Simulation summary

## tetragonal TlInTe2 (space group I4/mcm, tetragonal)
derived from perturbation theory for the dielectric response (r2SCAN) results
largest principal refractive index: 3.48
mean Born charge of In: 2.93 e